| compound | case | theory | remark | result |
|---|---|---|---|---|
| V_OH defect (one H inside an O vacancy) in amorphous InGaZnO4 | average, 4 sites, each with 2 Ga + 1 Zn around it | HSE06 | a learned potential made the glass; not checked against measurements; in r2SCAN it would probably ionise first at some sites | minimum one-step diffusion barrier for H hopping between metal neighbors in the +1 charge state 1.56 eV |
| hydroxylated α-cristobalite SiO2(101) with 4.9 single silanols per nm² | reaction O-H* + Cu(dmap)2 → O-Cu(dmap)* + Hdmap (first ligand exchange; dmap = 1-dimethylamino-2-propoxo), 1.63 nm² surface cell | r²SCAN+rVV10 | - | Bader charge of the reacting H atom at the transition state 0.64 e; Bader charge of the reacting Cu atom at the transition state 1.10 e; Bader charge of the reacting N atom at the transition state -1.04 e |